DFT results

the reaction SiF3CH3* → CH3* + SiF3* on Si-terminated Mo3Si(110) was studied in harmonic transition-state theory on rev-vdW-DF2 (remark: this method missed its lab check on barriers; DFT didn't follow the whole path), where its decadic logarithm of the forward rate coefficient in s⁻¹ at 200 °C equals 0.5, its decadic logarithm of the forward rate coefficient in s⁻¹ at 300 °C equals 2.3, its decadic logarithm of the forward rate coefficient in s⁻¹ at 400 °C equals 3.5, its 300 °C reverse rate constant per site at unit coverages, log10(k/s⁻¹) equals -0.1 and its log10 γ at 300 °C, γ = reaction probability per gas-surface collision equals -10.8. Within RPBE//rev-vdW-DF2, the reaction Ni(CH2CHCH2)(Cp)* → Ni(CH2CHCH2)* + (Cp)* on Ni/Si-terminated NiSi(010) (axes b < a < c) (remark: this method puts whole depositions too far uphill) is found to have a reaction energy with each species adsorbed separately of -1.95 eV.